stannite CdCu2SiTe4 (I-42m, tetragonal) by PBEsol (remark: without LO-TO splitting) => top optical phonon 349 cm-1